First-principles data

r2SCAN gives a free-standing 1.16 nm thick (100) film of Mo3Si (space group Pm-3n) (slab of 9 atomic layers ending in molybdenum/silicon planes on both sides) a density of states at the Fermi level of 0.556 states/(eV atom).
LC-ωPBE-D3(BJ)/SMD//B3LYP-D4 predicts that the Si-Si bond rupture of SiHF-Si under attack by water (with help from NH3) in aqueous solution, on an edge of a ten-atom cage of silicon with H caps, as on a (100) face (cluster model) (extra explicit waters: 3, etchant: 1 M, mechanism: associative) (remark: this method missed its lab check) has a Gibbs energy of the reactant complex relative to the separated reactants (25 °C) of 25.9 kJ/mol, a Gibbs energy of the first transition state relative to the separated reactants (Si-O forms and H transfer, 25 °C) of 22.8 kJ/mol, a Gibbs energy of the first intermediate relative to the separated reactants (adduct, 25 °C) of 16.7 kJ/mol, a Gibbs energy of the second intermediate relative to the separated reactants (with the bond broken and a new group on the center, 25 °C) of 35.7 kJ/mol, a Gibbs energy of the third transition state relative to the separated reactants (H transfer, 25 °C) of 36.2 kJ/mol and a Gibbs energy of the product complex relative to the separated reactants (25 °C) of -57.3 kJ/mol.
DD-PBE0 on HSE06 geometries gives a gallium–germanium defect pair (GaZr–GeZr) in monoclinic ZrO2 (charge 0, spin 1/2, about C1 symmetry, nucleus: O with 1 Ge at 1.88 Å and 1 Zr at 2.37 Å, with the most spin) (remark: a lower, rearranged state exists) an isotropic ¹⁷O hyperfine coupling a of -68.7 MHz, an axial ¹⁷O hyperfine coupling b (A∥ = a + 2b) of -92.1 MHz, a quadrupole coupling eQVzz/h of ¹⁷O of 9.80 MHz and a net spin on the atom (in its Voronoi cell) of 0.589 electrons.
HSE06 predicts that an O vacancy near the interface of SiO2 on the polar faces of Al0.25Ga0.75N (3.0 Å into the amorphous SiO2 from interface 1, the metal face, (0001), of Al0.25Ga0.75N against SiO2, total charge 0, reaction: Si-Si + H2O → Si-OH + H-Si) (remark: one path at one site in one model; may include a change elsewhere in the stack; more than one step, with one saddle converged; not checked against measurements) has an energy of the transition state relative to the neutral site alone and H2O in the gas of 2.23 eV.
r2SCAN predicts that an O atom (bonded to 1 In and 2 Ga; 3.13 Å from the defect) at an O vacancy holding two H (charge 0; as two H on metals; the missing O was bonded to 3 In and 1 Ga; nearest metals Ga at 1.9 Å, In at 2.3 Å, In at 2.4 Å, In at 2.8 Å and Zn at 3.3 Å) in low-density non-crystalline InGaZnO4 (mass density 5.53 g/cm³) (remark: not checked against measurements; a learned potential made the glass; includes a lasting rearrangement of the glass; with the core hole its sign may differ) has an initial-state O 1s binding-energy shift (relative to its element's mean in the defect-free film) of 0.33 eV and an initial-state O 1s binding-energy shift (relative to the same atom without the defect) of -0.04 eV.
LDA gives Si,Ce co-doped antipolar orthorhombic Pbca ZrO2 with 6.25% Si and 6.25% Ce on the cation sites (stress-free, Zr28Si2Ce2O64 SQS supercell, one configuration) (remark: not checked against measurements) an energy relative to the polar Pca21 phase of 7.8 meV per formula unit.
LDA on r²SCAN+rVV10 geometries predicts that an unsupported (010) nanosheet comprising 6 cationic layers of orthorhombic Pca21-Hf0.5Zr0.5O2 (polar axis c, Hf and Zr in alternate planes, 2×1 cell, bare, doped with 2 Y for Hf and 1 O vacancy per 53 Å² cell, dopants in the second cation layer) (remark: not checked against measurements; includes a move of the O vacancy to the surface) has a solution energy (taking up bixbyite Y2O3 and giving off monoclinic HfO2) of -0.121 eV per Y and a change on doping in the vacuum-level step (face near the dopants minus far face) of -0.83 eV.
r²SCAN+rVV10 gives the etch step (*Ge)(*GeH)2Ge(NH2) + H2O(g) → (*Ge)(*GeH)Ge(NH2)(OH) + *GeH2 (H2O breaking the Ge-Ge chain bond) on H-terminated Ge(110) (one H per surface Ge atom) (1.36 nm² slab model) (remark: its k-points omit Γ, so the gap may be too wide) a highest occupied level of the slab (before the step, relative to vacuum) of -5.05 eV and a lowest unoccupied level of the slab (before the step, relative to vacuum) of -2.93 eV.
r2SCAN predicts that MoSi2 (space group P6222) (C40 phase, under uniaxial tensile stress along [0001]) (remark: treated as a metal, though r2SCAN gives it a small gap; past the first instability in r2SCAN) has a transverse strain (along [2-1-10], at 15% tensile strain) of -2.7 %, a transverse strain (along [2-1-10], at 17.5% tensile strain) of -2.9 %, a transverse strain (along [2-1-10], at 20% tensile strain) of -3.1 %, a transverse strain (along [2-1-10], at 22.5% tensile strain) of -3.2 %, a transverse strain (along [2-1-10], at 25% tensile strain) of -3.3 % and a transverse strain (along [2-1-10], at 27.5% tensile strain) of -3.5 %.
PBEsol on HSE06 geometries gives an yttrium substitutional on germanium (YGe) in rutile GeO2 (space group P42/mnm) (charge 0, spin 1/2, about Cs symmetry, nucleus: Ge with 6 O at 1.87 to 1.92 Å, 3.22 Å from the atom with the most spin) a quadrupole coupling eQVzz/h of ⁷³Ge of 17.7 MHz and a net spin on the atom (in its Voronoi cell) of -0.001 electrons.
r²SCAN on HSE06 geometries predicts that a germanium–phosphorus defect pair (GeSi–PSi) in beta-Si3N4 (space group P63/m) (charge 0, spin 1/2, about C1 symmetry, nucleus: Si with 4 N at 1.72 to 1.74 Å, 5.93 Å from the atom with the most spin) (remark: this charge is never the stable one; the isotropic part lacks core polarization) has an isotropic ²⁹Si hyperfine coupling a of -29.7 MHz and an axial ²⁹Si hyperfine coupling b (A∥ = a + 2b) of -1.56 MHz.
PBEsol ΔSCF on HSE06 geometries gives a Hf atom (bonded to 6 O at 2.00 to 2.37 Å; 2.3 Å from the defect's centre; 3.6 Å into the amorphous HfO2 from the interface) at an O vacancy with added 2 H (charge +4; 5.3 Å into the amorphous HfO2 from the interface) in a stack of amorphous HfO2 on amorphous InGaZnO4 (remark: atoms' shifts narrowly missed their lab check; one small model of the interface; includes a wider rearrangement of the stack; the passivant doesn't stay bonded at the defect; the frozen core made Hf's shifts 21% too large in test molecules) a core-level Hf 4f binding-energy shift (relative to the same atom without the defect) of 0.32 eV, an initial-state part of the Hf 4f shift (relative to the same atom without the defect) of 0.23 eV and a final-state (screening) part of the Hf 4f shift (relative to the same atom without the defect) of 0.09 eV.
ωB97M-V//ωB97X-D3(BJ) gives the Nb(CH2)(CH3)2Cl2 + NH3 abstraction channel of the gas-phase Nb(CH3)3Cl2 + NH2 reaction (remark: this method missed its lab check on transition metals' reaction enthalpies; a species has a lower, rearranged form) a reaction enthalpy at 298 K of -41.9 kJ/mol, a Gibbs energy of reaction at 100 °C and 1 bar of -46.3 kJ/mol, a Gibbs energy of reaction at 200 °C and 1 bar of -47.8 kJ/mol, a Gibbs energy of reaction at 300 °C and 1 bar of -49.3 kJ/mol and a Gibbs energy of reaction at 400 °C and 1 bar of -50.9 kJ/mol.
PBEsol predicts that the band of the bend of IrH bonded to 9 Ir (the lower in wavenumber of 2 such; one mode per cell) at the reacting site after the step Pt(MeCp)Me3 → C9H15Pt* + H* (Pt(MeCp)Me3 dissociates at a C-H bond of the ring's methyl) on Ir(111), with a quarter layer of O in fcc hollows (2×2) (A_cell = 1.0 nm²) (remark: such values missed their lab check in r2SCAN+rVV10; the product may have lower forms) has a harmonic wavenumber of 446 cm-1.
harmonic transition-state theory on r²SCAN+rVV10//rev-vdW-DF2 gives the reaction NH3* + F* → NH2* + HF* on the Co/Si-terminated CoSi2(110) surface (remark: the same calculation in rev-vdW-DF2 missed its lab check on barriers) a log10 of the forward rate constant in s⁻¹ (200 °C, per site at unit coverages) of -2.3, a log10 of the forward rate constant in s⁻¹ (300 °C, per site at unit coverages) of 0.4, a log10 of the forward rate constant in s⁻¹ (400 °C, per site at unit coverages) of 2.2 and a log10 of the backward rate constant in s⁻¹ (300 °C, per site at unit coverages) of 7.7.
HSE06 predicts that a Ge dangling bond (backed by two Si and one Ge) near the interface of SiO2 on relaxed Si0.5Ge0.5(001) (0.5 Å into the Si0.5Ge0.5 from interface 2, total charge 0, reaction: Ge-H → bare Ge + H in a nearby bond) (remark: one path at one site in one model; the climb out of an intermediate well exceeds this barrier; more than one step, with one saddle converged; the products have a lower arrangement; this method missed its lab check) has a reverse barrier of 0.31 eV.